Relaxed structures from a DFT study of these cases:
- tricarbonyl(trimethylenemethane)ruthenium adsorbed on a full inhibitor layer of 3-hexyne (bound by hexyne → C6H9* + ½ H2; 3.0 per nm²) on bare Pt(111)
- the reaction Ru(tmm)(CO)3 → Ru(tmm)(CO)2* + CO* (Ru(tmm)(CO)3 = tricarbonyl(trimethylenemethane)ruthenium) at a full inhibitor layer of 3-hexyne (bound by hexyne → C6H9* + ½ H2; 3.0 per nm²) on bare Pt(111)
- the reaction Ru(tmm)(CO)3 → C7H5O3Ru* + H* (by C-H scission; Ru(tmm)(CO)3 = tricarbonyl(trimethylenemethane)ruthenium) at a full inhibitor layer of 3-hexyne (bound by hexyne → C6H9* + ½ H2; 3.0 per nm²) on bare Pt(111)
- tricarbonyl(trimethylenemethane)ruthenium adsorbed on a full inhibitor layer of 3-hexyne (bound by hexyne → C6H9* + ½ H2; 3.0 per nm²), less one molecule per cell, on bare Pt(111)
- the reaction Ru(tmm)(CO)3 → Ru(tmm)(CO)2* + CO* (Ru(tmm)(CO)3 = tricarbonyl(trimethylenemethane)ruthenium) at a full inhibitor layer of 3-hexyne (bound by hexyne → C6H9* + ½ H2; 3.0 per nm²), less one molecule per cell, on bare Pt(111)
- the reaction Ru(tmm)(CO)3 → C7H5O3Ru* + H* (by C-H scission; Ru(tmm)(CO)3 = tricarbonyl(trimethylenemethane)ruthenium) at a full inhibitor layer of 3-hexyne (bound by hexyne → C6H9* + ½ H2; 3.0 per nm²), less one molecule per cell, on bare Pt(111)

They can include metastable forms and reference structures, such as a clean host or a free molecule. Learned potentials proposed many of the starting structures, and made any amorphous part.

A slab (C30H45Pt100), relaxed in r2SCAN+rVV10 with the first 50 atoms held:
175
Lattice="13.878 0 0 -6.939 12.0187 0 0 0 25" pbc="T T F"
Pt 0 1.602 6
Pt 2.776 1.602 6
Pt 5.551 1.602 6
Pt 8.327 1.602 6
Pt 11.102 1.602 6
Pt -1.388 4.006 6
Pt 1.388 4.006 6
Pt 4.163 4.006 6
Pt 6.939 4.006 6
Pt 9.715 4.006 6
Pt -2.776 6.41 6
Pt 0 6.41 6
Pt 2.776 6.41 6
Pt 5.551 6.41 6
Pt 8.327 6.41 6
Pt -4.163 8.814 6
Pt -1.388 8.814 6
Pt 1.388 8.814 6
Pt 4.163 8.814 6
Pt 6.939 8.814 6
Pt -5.551 11.217 6
Pt -2.776 11.217 6
Pt 0 11.217 6
Pt 2.776 11.217 6
Pt 5.551 11.217 6
Pt 1.388 0.801 8.266
Pt 4.163 0.801 8.266
Pt 6.939 0.801 8.266
Pt 9.715 0.801 8.266
Pt 12.49 0.801 8.266
Pt 0 3.205 8.266
Pt 2.776 3.205 8.266
Pt 5.551 3.205 8.266
Pt 8.327 3.205 8.266
Pt 11.102 3.205 8.266
Pt -1.388 5.609 8.266
Pt 1.388 5.609 8.266
Pt 4.163 5.609 8.266
Pt 6.939 5.609 8.266
Pt 9.715 5.609 8.266
Pt -2.776 8.012 8.266
Pt 0 8.012 8.266
Pt 2.776 8.012 8.266
Pt 5.551 8.012 8.266
Pt 8.327 8.012 8.266
Pt -4.163 10.416 8.266
Pt -1.388 10.416 8.266
Pt 1.388 10.416 8.266
Pt 4.163 10.416 8.266
Pt 6.939 10.416 8.266
Pt 2.746 0.037 10.534
Pt 5.524 0.016 10.521
Pt 1.402 2.404 10.496
Pt 6.923 2.423 10.519
Pt 12.461 2.394 10.457
Pt 9.72 2.482 10.526
Pt 0.089 4.787 10.543
Pt 11.046 4.829 10.515
Pt -1.351 7.145 10.498
Pt 6.868 7.236 10.513
Pt 0.02 9.571 10.474
Pt 8.285 9.604 10.528
Pt -2.79 9.652 10.489
Pt 6.889 11.947 10.543
Pt 8.395 0.015 10.581
Pt 11.081 0.023 10.596
Pt 4.172 2.42 10.583
Pt 2.825 4.814 10.613
Pt 5.517 4.825 10.56
Pt 8.316 4.808 10.555
Pt 1.393 7.173 10.638
Pt 4.138 7.223 10.647
Pt -4.132 7.287 10.574
Pt 2.751 9.619 10.576
Pt 5.491 9.602 10.562
Pt -1.418 3.964 12.63
Pt -0.046 11.084 12.639
Pt -0.105 1.575 12.66
Pt 8.397 1.856 12.661
Pt 8.281 6.524 12.66
Pt -1.425 8.777 12.67
Pt 7.046 4.097 12.811
Pt -2.932 6.458 12.828
Pt -5.665 11.234 12.834
Pt 2.702 1.526 12.861
Pt 5.578 1.523 12.906
Pt 11.043 1.769 12.912
Pt 1.3 4.002 12.902
Pt -4.225 8.831 12.93
Pt 4.001 8.804 12.911
Pt 6.787 8.85 12.945
Pt -2.763 11.227 12.859
Pt 4.171 4.004 13.041
Pt -0.124 6.353 13.041
Pt 5.519 6.442 12.995
Pt 1.248 8.742 12.967
Pt 5.483 11.252 12.966
Pt 2.69 6.43 13.064
Pt 2.653 11.413 13.162
C -2.335 4.877 14.123
C 2.079 2.598 14.427
C 5.659 4.007 14.432
H 9.542 4.245 14.377
C -1.577 6.01 14.449
C -4.896 10.305 14.416
C 2.748 3.819 14.465
C 6.305 5.255 14.466
C 3.503 9.943 14.495
C -3.502 10.278 14.456
C 4.371 11.031 14.612
Pt 7.655 0.443 14.682
C 10.836 2.59 14.812
C 10.513 4.077 14.859
C 5.715 1.531 15.006
C 6.958 8.949 14.994
C 1.195 9.072 15.004
C 2.829 6.243 15.113
H 4.775 1.029 15.243
H 0.5 1.358 15.159
H 0.509 9.915 15.151
H 10.035 2.025 15.299
H 11.786 2.406 15.32
H 7.933 6.364 15.326
H 7.262 7.951 15.276
H -1.679 9.561 15.265
H 3.776 6.704 15.393
H 5.97 9.142 15.408
C 5.767 2.97 15.512
H 2.011 6.82 15.535
H 0.768 8.195 15.493
C 8.008 9.939 15.488
C 1.228 2.074 15.554
C 2.753 4.797 15.59
C 7.178 5.635 15.634
C 2.568 9.441 15.558
C -2.696 9.75 15.614
H 12.259 0.553 15.745
H 6.395 0.904 15.802
C -1.567 6.604 15.824
H -1.192 7.624 15.804
H 7.543 10.88 15.804
H 10.425 4.417 15.905
H 7.75 4.751 15.934
H -3.124 8.778 15.879
C 4.595 11.776 15.905
H 0.656 2.905 15.986
H 3.037 8.584 16.049
H 6.702 3.137 16.055
H 10.584 0.248 16.151
H 2.64 0.573 16.16
H 4.958 3.117 16.241
H 1.854 4.629 16.191
H 3.603 4.577 16.247
H -2.605 6.647 16.178
H 2.441 10.222 16.321
H -5.348 9.527 16.365
H 0.313 5.774 16.475
H 5.736 6.987 16.542
C 2.091 1.399 16.612
H -2.202 11.595 16.668
H -1.068 4.723 16.797
C -0.731 5.762 16.785
C 6.359 6.136 16.823
C -2.65 10.622 16.867
H 2.818 2.094 17.042
H 6.037 10.56 17.022
C 5.023 10.939 17.116
H 5.702 5.349 17.201
H 4.365 10.089 17.292
H -3.642 10.784 17.289
H 1.477 1.004 17.425
H 7.014 6.448 17.64
H -2.04 10.125 17.625
H -0.793 6.158 17.8
H 4.991 11.572 18.007

A slab (C30H45Pt100), relaxed in r2SCAN+rVV10 with the first 50 atoms held:
175
Lattice="13.878 0 0 -6.939 12.0187 0 0 0 25" pbc="T T F"
Pt 0 1.602 6
Pt 2.776 1.602 6
Pt 5.551 1.602 6
Pt 8.327 1.602 6
Pt 11.102 1.602 6
Pt -1.388 4.006 6
Pt 1.388 4.006 6
Pt 4.163 4.006 6
Pt 6.939 4.006 6
Pt 9.715 4.006 6
Pt -2.776 6.41 6
Pt 0 6.41 6
Pt 2.776 6.41 6
Pt 5.551 6.41 6
Pt 8.327 6.41 6
Pt -4.163 8.814 6
Pt -1.388 8.814 6
Pt 1.388 8.814 6
Pt 4.163 8.814 6
Pt 6.939 8.814 6
Pt -5.551 11.217 6
Pt -2.776 11.217 6
Pt 0 11.217 6
Pt 2.776 11.217 6
Pt 5.551 11.217 6
Pt 1.388 0.801 8.266
Pt 4.163 0.801 8.266
Pt 6.939 0.801 8.266
Pt 9.715 0.801 8.266
Pt 12.49 0.801 8.266
Pt 0 3.205 8.266
Pt 2.776 3.205 8.266
Pt 5.551 3.205 8.266
Pt 8.327 3.205 8.266
Pt 11.102 3.205 8.266
Pt -1.388 5.609 8.266
Pt 1.388 5.609 8.266
Pt 4.163 5.609 8.266
Pt 6.939 5.609 8.266
Pt 9.715 5.609 8.266
Pt -2.776 8.012 8.266
Pt 0 8.012 8.266
Pt 2.776 8.012 8.266
Pt 5.551 8.012 8.266
Pt 8.327 8.012 8.266
Pt -4.163 10.416 8.266
Pt -1.388 10.416 8.266
Pt 1.388 10.416 8.266
Pt 4.163 10.416 8.266
Pt 6.939 10.416 8.266
Pt 5.495 0.03 10.532
Pt 1.399 2.436 10.502
Pt 6.888 2.421 10.52
Pt 9.693 2.433 10.463
Pt -1.385 2.48 10.489
Pt 8.278 4.792 10.537
Pt 11.076 4.841 10.524
Pt -1.361 7.2 10.521
Pt 6.898 7.227 10.527
Pt 0.015 9.6 10.497
Pt 2.773 9.576 10.545
Pt 8.311 9.61 10.532
Pt -2.791 9.667 10.484
Pt 1.435 11.982 10.524
Pt 4.199 12.001 10.481
Pt 2.744 0.051 10.567
Pt 4.151 2.429 10.586
Pt 0.052 4.822 10.588
Pt 2.79 4.831 10.601
Pt 5.489 4.829 10.557
Pt -4.118 7.235 10.554
Pt 1.381 7.201 10.633
Pt 4.15 7.228 10.641
Pt 5.543 9.597 10.551
Pt 6.963 11.969 10.605
Pt 8.294 1.611 12.69
Pt 11.057 1.646 12.652
Pt -0.091 1.654 12.704
Pt 8.289 6.459 12.719
Pt -1.451 8.918 12.71
Pt -0.061 11.262 12.718
Pt -4.233 8.812 12.799
Pt 2.687 1.647 12.887
Pt -1.507 4.033 12.875
Pt 6.913 4.048 12.857
Pt 9.607 3.969 12.882
Pt 1.214 4.1 12.916
Pt -2.888 6.49 12.9
Pt 4.085 8.845 12.928
Pt 6.839 8.829 12.936
Pt -2.79 11.292 12.909
Pt 2.709 11.301 12.888
Pt 5.56 11.312 12.89
Pt 5.565 1.568 12.955
Pt 4.08 4.078 13.002
Pt -0.072 6.532 12.98
Pt 2.677 6.531 13.032
Pt 5.492 6.469 12.973
Pt 1.27 8.89 12.972
Pt -5.609 11.273 13.022
C -2.081 5.163 14.429
C -4.688 9.872 14.426
C 3.581 10.067 14.447
C 4.315 11.252 14.45
C 2.051 2.696 14.479
C 2.653 3.947 14.463
C 5.514 4.077 14.465
C 6.133 5.33 14.522
C -1.394 6.382 14.491
C -3.879 10.993 14.549
C 9.828 3.67 14.911
C 6.048 1.685 14.955
H 7.141 1.66 15.018
H 10.155 2.639 15.046
C 6.923 9.026 14.985
C 1.264 9.306 15.001
C 2.785 6.38 15.08
H 0.628 10.188 15.124
H 6.353 9.924 15.198
H 11.627 1.17 15.263
H -0.737 2.669 15.25
H 8.849 3.769 15.379
H 7.62 6.566 15.431
H 3.727 6.847 15.362
H 6.416 8.18 15.439
H -1.181 8.316 15.379
H 5.659 0.813 15.477
H 1.101 1.084 15.496
C 5.523 2.997 15.515
C 10.845 4.652 15.474
H 1.962 6.968 15.474
H 0.799 8.47 15.517
C 8.351 9.206 15.476
C 2.665 9.598 15.533
C 11.302 0.189 15.613
C 2.702 4.942 15.576
H 3.672 0.654 15.721
C 1.309 2.14 15.673
C 6.94 5.764 15.718
C -1.509 7.316 15.668
H 8.817 8.237 15.694
H 4.499 2.857 15.876
H 10.334 5.519 15.912
H -2.573 7.413 15.918
C -3.583 11.641 15.866
H 10.285 0.311 16.005
C -0.001 2.834 16.04
H 7.573 4.927 16.029
H 3.1 8.703 15.984
H -1.608 10.743 15.965
H 0.107 3.914 16.146
H 3.567 4.712 16.209
H 1.819 4.809 16.209
H 11.422 4.182 16.284
H 2.611 10.354 16.328
H 6.127 3.31 16.379
H -5.516 9.785 16.413
H 6.335 11.727 16.378
H 2.002 2.198 16.525
H -4.489 11.659 16.482
H 5.363 6.961 16.648
C -2.5 10.835 16.59
H 0.309 6.636 16.651
C 5.298 11.73 16.724
H -2.853 9.825 16.81
C 6.073 6.175 16.91
C -0.741 6.816 16.891
H -0.385 2.429 16.98
H 5.048 10.719 17.052
H 5.5 5.328 17.294
H -1.16 5.881 17.266
H -2.225 11.318 17.53
H 12.167 0.378 17.586
H 6.704 6.548 17.719
H -0.782 7.554 17.695

A slab (C37H51O3Pt100Ru), relaxed in r2SCAN+rVV10 with the first 50 atoms held:
192
Lattice="13.878 0 0 -6.939 12.0187 0 0 0 30" pbc="T T F"
Pt 0 1.602 6
Pt 2.776 1.602 6
Pt 5.551 1.602 6
Pt 8.327 1.602 6
Pt 11.102 1.602 6
Pt -1.388 4.006 6
Pt 1.388 4.006 6
Pt 4.163 4.006 6
Pt 6.939 4.006 6
Pt 9.715 4.006 6
Pt -2.776 6.41 6
Pt 0 6.41 6
Pt 2.776 6.41 6
Pt 5.551 6.41 6
Pt 8.327 6.41 6
Pt -4.163 8.814 6
Pt -1.388 8.814 6
Pt 1.388 8.814 6
Pt 4.163 8.814 6
Pt 6.939 8.814 6
Pt -5.551 11.217 6
Pt -2.776 11.217 6
Pt 0 11.217 6
Pt 2.776 11.217 6
Pt 5.551 11.217 6
Pt 1.388 0.801 8.266
Pt 4.163 0.801 8.266
Pt 6.939 0.801 8.266
Pt 9.715 0.801 8.266
Pt 12.49 0.801 8.266
Pt 0 3.205 8.266
Pt 2.776 3.205 8.266
Pt 5.551 3.205 8.266
Pt 8.327 3.205 8.266
Pt 11.102 3.205 8.266
Pt -1.388 5.609 8.266
Pt 1.388 5.609 8.266
Pt 4.163 5.609 8.266
Pt 6.939 5.609 8.266
Pt 9.715 5.609 8.266
Pt -2.776 8.012 8.266
Pt 0 8.012 8.266
Pt 2.776 8.012 8.266
Pt 5.551 8.012 8.266
Pt 8.327 8.012 8.266
Pt -4.163 10.416 8.266
Pt -1.388 10.416 8.266
Pt 1.388 10.416 8.266
Pt 4.163 10.416 8.266
Pt 6.939 10.416 8.266
Pt 1.375 2.423 10.482
Pt 4.14 2.43 10.546
Pt 9.648 2.406 10.537
Pt -1.423 2.472 10.495
Pt 5.489 4.807 10.529
Pt 8.295 4.764 10.544
Pt 11.059 4.818 10.535
Pt -4.096 7.233 10.541
Pt -1.342 7.202 10.509
Pt 6.913 7.216 10.495
Pt -5.547 9.61 10.518
Pt 0.034 9.627 10.511
Pt 5.541 9.604 10.511
Pt -2.769 9.666 10.487
Pt 4.156 12.005 10.499
Pt 2.76 0.038 10.565
Pt 5.501 0.023 10.562
Pt 8.364 0.004 10.639
Pt 6.922 2.368 10.612
Pt 0.033 4.816 10.568
Pt 2.776 4.836 10.584
Pt 1.401 7.218 10.615
Pt 4.135 7.249 10.594
Pt 2.758 9.65 10.568
Pt 6.955 11.974 10.562
Pt -0.118 1.612 12.694
Pt 11.059 1.607 12.655
Pt 8.337 6.459 12.68
Pt -1.415 8.888 12.703
Pt 2.594 1.564 12.833
Pt 6.841 4.095 12.806
Pt -4.199 8.798 12.796
Pt -0.123 11.225 12.767
Pt 5.553 11.27 12.817
Pt 5.339 1.609 12.918
Pt -1.499 4.034 12.898
Pt 1.195 4.049 12.86
Pt -2.827 6.486 12.878
Pt 0.021 6.535 12.933
Pt 5.522 6.533 12.857
Pt 6.875 8.824 12.854
Pt 4.096 8.887 12.858
Pt 9.661 3.953 12.985
Pt 4.017 4.113 12.988
Pt 1.349 8.898 12.964
Pt -5.627 11.186 12.976
Pt -2.818 11.238 13.012
Pt 8.043 1.566 13.078
Pt 2.739 6.528 13.052
Pt 2.63 11.419 13.309
H 8.143 3.242 13.709
C 2.006 2.61 14.44
C 2.586 3.872 14.433
C 5.464 4.24 14.407
C -1.968 5.252 14.438
C 6.148 5.457 14.44
C -4.715 9.867 14.435
C -1.239 6.438 14.472
C 3.731 9.994 14.486
C 4.543 11.129 14.515
C -3.718 10.789 14.704
C 8.741 0.8 14.847
C 5.157 1.833 14.944
C 6.9 8.947 14.903
C 10.076 3.721 15.012
C 1.485 9.071 15.019
H 9.615 1.403 15.062
H 10.64 2.789 15.073
C 2.959 6.253 15.088
H 6.298 9.816 15.116
H 4.113 1.642 15.17
H 0.79 9.872 15.236
H 0.944 1 15.317
H 4.014 6.411 15.301
H 7.729 6.59 15.336
H 6.4 8.079 15.313
H -0.958 8.374 15.324
H 12.132 0.946 15.365
H 5.771 1.053 15.375
H 1.094 8.153 15.441
C 8.297 9.161 15.439
H -0.562 3.086 15.475
C 5.561 3.196 15.453
C 10.955 4.831 15.515
C 2.494 4.884 15.528
C 1.298 1.988 15.621
H 9.154 3.607 15.586
C 7.032 5.8 15.612
H 2.384 7.008 15.604
C -1.337 7.397 15.627
C 2.873 9.422 15.564
H 8.787 8.208 15.675
C 4.83 11.992 15.707
H 6.598 3.169 15.82
H 1.443 4.942 15.814
H 7.651 4.922 15.827
H 10.367 5.706 15.817
H -2.4 7.544 15.848
H -0.572 11.318 15.767
H 3.381 8.546 15.979
H 4.19 0.073 16.102
C 8.288 0.274 16.115
C -3.436 11.256 16.096
H 10.82 0.137 16.209
C 0.136 2.759 16.251
H 4.947 3.484 16.314
H 2.075 1.829 16.384
H -2.369 4.497 16.405
H 3.045 4.539 16.418
H 8.253 9.731 16.379
H 2.776 10.145 16.384
H 6.816 11.383 16.387
C 0.204 11.502 16.507
H -4.38 11.617 16.523
H -1.925 9.787 16.616
H 0.429 6.693 16.695
H 5.583 7.001 16.737
H 0.461 3.629 16.818
C 5.789 11.419 16.751
H -0.394 2.103 16.944
C 6.262 6.16 16.887
C -0.623 6.908 16.887
C -2.87 10.159 17.005
H -3.55 9.315 17.112
H 5.498 10.411 17.058
H 0.403 10.644 17.146
H 5.67 5.316 17.245
C 9.067 0.578 17.325
H 9.831 1.346 17.264
H -1.079 5.999 17.281
H 12.707 0.036 17.639
H 6.965 6.427 17.677
H -0.673 7.673 17.666
Ru 7.092 1.259 17.805
C 5.204 1.584 17.98
H -2.685 10.58 17.995
H 2.415 11.753 17.951
O 4.088 1.731 18.227
C 7.683 2.992 18.387
O 8.109 4 18.743
C 7.186 0.36 19.435
O 0.357 11.839 20.444

A slab (C37H51O3Pt100Ru), relaxed in r2SCAN+rVV10 with the first 50 atoms held:
192
Lattice="13.878 0 0 -6.939 12.0187 0 0 0 30" pbc="T T F"
Pt 0 1.602 6
Pt 2.776 1.602 6
Pt 5.551 1.602 6
Pt 8.327 1.602 6
Pt 11.102 1.602 6
Pt -1.388 4.006 6
Pt 1.388 4.006 6
Pt 4.163 4.006 6
Pt 6.939 4.006 6
Pt 9.715 4.006 6
Pt -2.776 6.41 6
Pt 0 6.41 6
Pt 2.776 6.41 6
Pt 5.551 6.41 6
Pt 8.327 6.41 6
Pt -4.163 8.814 6
Pt -1.388 8.814 6
Pt 1.388 8.814 6
Pt 4.163 8.814 6
Pt 6.939 8.814 6
Pt -5.551 11.217 6
Pt -2.776 11.217 6
Pt 0 11.217 6
Pt 2.776 11.217 6
Pt 5.551 11.217 6
Pt 1.388 0.801 8.266
Pt 4.163 0.801 8.266
Pt 6.939 0.801 8.266
Pt 9.715 0.801 8.266
Pt 12.49 0.801 8.266
Pt 0 3.205 8.266
Pt 2.776 3.205 8.266
Pt 5.551 3.205 8.266
Pt 8.327 3.205 8.266
Pt 11.102 3.205 8.266
Pt -1.388 5.609 8.266
Pt 1.388 5.609 8.266
Pt 4.163 5.609 8.266
Pt 6.939 5.609 8.266
Pt 9.715 5.609 8.266
Pt -2.776 8.012 8.266
Pt 0 8.012 8.266
Pt 2.776 8.012 8.266
Pt 5.551 8.012 8.266
Pt 8.327 8.012 8.266
Pt -4.163 10.416 8.266
Pt -1.388 10.416 8.266
Pt 1.388 10.416 8.266
Pt 4.163 10.416 8.266
Pt 6.939 10.416 8.266
Pt 11.11 0.013 10.476
Pt 1.383 2.427 10.48
Pt -1.427 2.475 10.502
Pt 5.499 4.795 10.535
Pt 8.285 4.756 10.547
Pt 11.049 4.817 10.536
Pt -4.107 7.229 10.546
Pt -1.354 7.2 10.502
Pt 6.915 7.215 10.497
Pt -5.55 9.61 10.521
Pt 0.017 9.634 10.5
Pt 2.757 9.633 10.524
Pt 5.546 9.606 10.507
Pt -2.783 9.669 10.488
Pt 2.764 0.042 10.569
Pt 5.498 0.025 10.575
Pt 4.153 2.423 10.563
Pt 6.923 2.355 10.647
Pt 9.636 2.412 10.553
Pt 0.029 4.812 10.567
Pt 2.782 4.826 10.583
Pt 1.393 7.21 10.598
Pt 4.143 7.235 10.585
Pt -6.91 11.982 10.561
Pt 8.351 0.027 10.662
Pt -0.119 1.631 12.691
Pt 11.02 1.639 12.682
Pt 8.317 6.44 12.688
Pt -1.444 8.881 12.696
Pt 2.608 1.586 12.838
Pt 6.839 4.033 12.823
Pt -4.228 8.794 12.806
Pt 4.109 8.852 12.847
Pt -0.125 11.192 12.784
Pt 5.568 11.296 12.797
Pt -1.51 4.037 12.902
Pt 1.191 4.059 12.863
Pt -2.841 6.492 12.874
Pt 0.01 6.538 12.912
Pt 5.521 6.519 12.855
Pt 6.862 8.83 12.861
Pt 1.329 8.879 12.918
Pt 2.733 11.29 12.92
Pt 5.401 1.598 12.963
Pt 9.646 3.964 12.996
Pt 4.028 4.114 12.99
Pt 2.725 6.521 13.023
Pt -5.624 11.207 12.972
Pt -2.818 11.247 13.022
Pt 8.113 1.38 13.428
H 8.17 3.21 13.663
C 1.999 2.641 14.439
C 2.588 3.9 14.435
C 5.466 4.239 14.42
C -1.956 5.272 14.434
C 6.141 5.46 14.449
C -4.741 9.87 14.436
C 3.681 10.046 14.41
C 4.467 11.192 14.434
C -1.238 6.462 14.458
C -3.761 10.812 14.7
C 6.854 8.99 14.907
C 5.13 1.844 14.98
C 10.048 3.798 15.024
C 1.418 9.173 14.96
H 10.539 2.828 15.115
C 2.912 6.302 15.066
H 6.253 9.866 15.111
H 0.741 10.007 15.125
H 4.072 1.685 15.155
H 0.964 1.014 15.326
H 12.038 1.029 15.262
H 3.955 6.514 15.296
H 6.348 8.127 15.323
H -0.985 8.41 15.301
C 8.388 1.159 15.366
H -0.617 3.023 15.424
H 7.696 6.622 15.354
H 1.005 8.292 15.437
C 8.25 9.202 15.449
H 5.699 1.057 15.455
C 5.542 3.207 15.482
C 2.5 4.918 15.526
C 10.981 4.863 15.521
H 2.289 7.046 15.544
C 2.803 9.521 15.493
C 11.586 0.094 15.603
H 9.179 1.847 15.645
C 1.289 2.016 15.619
H 9.112 3.782 15.582
C 7.005 5.825 15.628
C -1.346 7.427 15.609
H 8.725 8.25 15.717
H 1.458 4.948 15.848
H -2.411 7.56 15.833
H 6.57 3.178 15.86
H 7.629 4.956 15.861
H 10.43 5.751 15.853
H 3.295 8.646 15.93
H 10.593 0.332 15.978
H -0.689 11.332 15.967
H 4.114 0.107 16.113
C -3.508 11.287 16.096
C 0.092 2.761 16.214
H 4.914 3.506 16.33
H 2.719 10.266 16.294
C 8.16 0.257 16.418
H 2.054 1.892 16.398
H -2.334 4.493 16.391
H 3.089 4.594 16.399
H 8.202 9.801 16.371
H 6.529 11.449 16.485
H -4.459 11.647 16.506
H -2.039 9.772 16.611
H 0.376 3.672 16.739
H 0.435 6.754 16.672
H 5.53 7.019 16.728
C 0.083 11.44 16.722
C 5.472 11.525 16.749
H -0.408 2.114 16.937
C 6.215 6.185 16.89
C -0.62 6.953 16.868
C -2.96 10.186 17.013
H 5.12 10.53 17.033
H -3.666 9.369 17.149
H 5.626 5.338 17.247
H -1.061 6.038 17.266
H 0.275 10.538 17.295
H 12.329 0.151 17.627
H -0.679 7.719 17.646
C 8.946 0.428 17.651
H 9.757 1.15 17.655
H 6.906 6.464 17.688
Ru 6.99 1.202 18.019
C 5.11 1.618 18.03
H -2.737 10.615 17.992
O 3.986 1.811 18.188
H 2.232 11.534 18.198
C 7.584 2.929 18.623
O 7.985 3.947 18.969
C 6.912 0.317 19.659
O -0.02 11.778 20.663

A slab (C30H45Pt100), relaxed in r2SCAN+rVV10 with the first 50 atoms held:
175
Lattice="13.878 0 0 -6.939 12.0187 0 0 0 25" pbc="T T F"
Pt 0 1.602 6
Pt 2.776 1.602 6
Pt 5.551 1.602 6
Pt 8.327 1.602 6
Pt 11.102 1.602 6
Pt -1.388 4.006 6
Pt 1.388 4.006 6
Pt 4.163 4.006 6
Pt 6.939 4.006 6
Pt 9.715 4.006 6
Pt -2.776 6.41 6
Pt 0 6.41 6
Pt 2.776 6.41 6
Pt 5.551 6.41 6
Pt 8.327 6.41 6
Pt -4.163 8.814 6
Pt -1.388 8.814 6
Pt 1.388 8.814 6
Pt 4.163 8.814 6
Pt 6.939 8.814 6
Pt -5.551 11.217 6
Pt -2.776 11.217 6
Pt 0 11.217 6
Pt 2.776 11.217 6
Pt 5.551 11.217 6
Pt 1.388 0.801 8.266
Pt 4.163 0.801 8.266
Pt 6.939 0.801 8.266
Pt 9.715 0.801 8.266
Pt 12.49 0.801 8.266
Pt 0 3.205 8.266
Pt 2.776 3.205 8.266
Pt 5.551 3.205 8.266
Pt 8.327 3.205 8.266
Pt 11.102 3.205 8.266
Pt -1.388 5.609 8.266
Pt 1.388 5.609 8.266
Pt 4.163 5.609 8.266
Pt 6.939 5.609 8.266
Pt 9.715 5.609 8.266
Pt -2.776 8.012 8.266
Pt 0 8.012 8.266
Pt 2.776 8.012 8.266
Pt 5.551 8.012 8.266
Pt 8.327 8.012 8.266
Pt -4.163 10.416 8.266
Pt -1.388 10.416 8.266
Pt 1.388 10.416 8.266
Pt 4.163 10.416 8.266
Pt 6.939 10.416 8.266
Pt 5.495 0.03 10.532
Pt 1.398 2.436 10.503
Pt 6.888 2.42 10.52
Pt 9.693 2.433 10.464
Pt -1.385 2.48 10.489
Pt 8.278 4.791 10.538
Pt 11.076 4.841 10.524
Pt -1.362 7.2 10.521
Pt 6.898 7.227 10.527
Pt 0.015 9.6 10.497
Pt 2.773 9.576 10.545
Pt 8.31 9.61 10.532
Pt -2.792 9.667 10.484
Pt 1.435 11.982 10.524
Pt 4.199 12.001 10.481
Pt 2.743 0.051 10.567
Pt 4.15 2.429 10.587
Pt 0.051 4.822 10.589
Pt 2.789 4.831 10.602
Pt 5.489 4.828 10.557
Pt -4.118 7.235 10.554
Pt 1.38 7.201 10.632
Pt 4.15 7.228 10.64
Pt 5.543 9.597 10.55
Pt 6.963 11.969 10.605
Pt 8.294 1.611 12.691
Pt 11.057 1.645 12.652
Pt -0.092 1.653 12.704
Pt 8.288 6.458 12.719
Pt -1.451 8.918 12.71
Pt -0.061 11.262 12.718
Pt -4.233 8.811 12.798
Pt 2.686 1.648 12.887
Pt -1.508 4.032 12.877
Pt 6.913 4.048 12.858
Pt 9.607 3.969 12.883
Pt 1.212 4.1 12.917
Pt -2.888 6.489 12.899
Pt 4.086 8.845 12.927
Pt 6.84 8.828 12.935
Pt -2.79 11.293 12.908
Pt 2.709 11.301 12.888
Pt 5.561 11.31 12.889
Pt 5.565 1.568 12.955
Pt 4.078 4.078 13.002
Pt -0.073 6.533 12.98
Pt 2.677 6.531 13.031
Pt 5.492 6.467 12.973
Pt 1.27 8.891 12.972
Pt -5.609 11.273 13.023
C -2.081 5.164 14.429
C -4.687 9.871 14.425
C 3.581 10.067 14.447
C 4.317 11.251 14.45
C 2.047 2.697 14.478
C 2.649 3.947 14.463
C 5.51 4.074 14.466
C 6.132 5.326 14.522
C -1.395 6.382 14.491
C -3.881 10.994 14.548
C 9.828 3.669 14.912
C 6.048 1.685 14.956
H 7.141 1.665 15.021
H 10.157 2.639 15.047
C 6.924 9.022 14.985
C 1.263 9.309 15
C 2.784 6.381 15.079
H 0.631 10.193 15.122
H 6.351 9.918 15.199
H 11.635 1.167 15.263
H -0.739 2.681 15.254
H 8.849 3.767 15.381
H 7.62 6.559 15.432
H 3.727 6.846 15.361
H 6.42 8.174 15.437
H -1.184 8.318 15.374
H 5.663 0.811 15.477
H 1.093 1.084 15.49
C 5.516 2.994 15.516
C 10.844 4.653 15.474
H 1.962 6.97 15.473
H 0.796 8.475 15.518
C 8.352 9.203 15.475
C 2.665 9.597 15.533
C 11.306 0.187 15.613
C 2.698 4.943 15.575
H 3.67 0.655 15.719
C 1.305 2.139 15.671
C 6.937 5.76 15.718
C -1.512 7.318 15.666
H 8.819 8.235 15.692
H 4.49 2.85 15.87
H 10.333 5.52 15.911
H -2.576 7.416 15.915
C -3.585 11.642 15.864
H 10.289 0.313 16.005
C -0.002 2.835 16.045
H 7.567 4.922 16.033
H 3.099 8.701 15.982
H -1.611 10.741 15.965
H 0.11 3.913 16.163
H 3.563 4.712 16.21
H 1.815 4.811 16.206
H 11.421 4.185 16.286
H 2.613 10.352 16.329
H 6.114 3.307 16.384
H -5.516 9.782 16.412
H 6.336 11.717 16.38
H 2 2.192 16.522
H -4.491 11.66 16.479
H 5.358 6.958 16.64
C -2.503 10.836 16.59
H 0.306 6.641 16.652
C 5.299 11.725 16.725
H -2.857 9.827 16.812
C 6.069 6.176 16.908
C -0.744 6.822 16.891
H -0.387 2.421 16.98
H 5.044 10.715 17.054
H 5.498 5.329 17.296
H -1.163 5.888 17.268
H -2.226 11.321 17.529
H 12.171 0.373 17.587
H 6.699 6.555 17.715
H -0.786 7.562 17.693
